[RPBE//r2SCAN+rVV10] α-cristobalite SiO2(101) terminated by 4.9 non-geminal single silanol groups per nm², reaction O-SiH3* + H2O2 → O-SiH2(OH)* + H2O (oxidant's insertion; following O-H* + SiH3(NiPr2) → O-SiH3* + HNiPr2; the grafted Si is bonded to one O of the surface), A = 1.63 nm² per surface cell (remark: not checked against measurements): pre-reaction adsorption energy, negative when bound = -0.25 eV, E(separated products) − E(separated reactants) = -4.54 eV, energy change from separated reactants to products still adsorbed on the surface = -4.80 eV, energy of desorption of the gaseous product = 0.26 eV
[r2SCAN+rVV10] otherwise H-terminated Si(001)-(2×1) with rebonded SB steps, reaction SiH4(g) → SiH3* + H* (dissociative adsorption) at the two atoms of the upper terrace's last dimer (bare Si and bare Si), A = 4.73 nm² per surface cell (remark: not checked against measurements): pre-reaction adsorption energy, negative when bound = -0.23 eV, overall reaction energy, from the separated reactants to the product = -2.25 eV